Computed values

Crystal  Symmetry  System  Theory  Remark  Result
SrSc2In3  P4/mmm  (101) surface, 13.8 Å film  r²SCAN  -  mean nearest-neighbor separation 3.094 angstrom; z_max − z_min of the slab's atomic positions 12.26 angstrom; minimum nearest-neighbour distance 2.922 angstrom
PbCd2STe2  #156  -  rev-vdW-DF2  doubtful: it relaxed to a cell whose proportions differ from the given one's by over 8%  theoretical largest energy gap near the Fermi level 0.384 eV; theoretical highest occupied to lowest unoccupied eigenvalue gap 0.384 eV
Ag4Cu  C2/c  (110) surface, 8.7 Å film  HISS  -  work function φ 4.1 eV
Pd3AuBi2Sb6  R-3  neutral Au-on-Bi antisite, 48-atom cell, from the pure elements  SCAN+rVV10  doubtful: it includes the strain energy of another functional's geometry  formation enthalpy 0.9 eV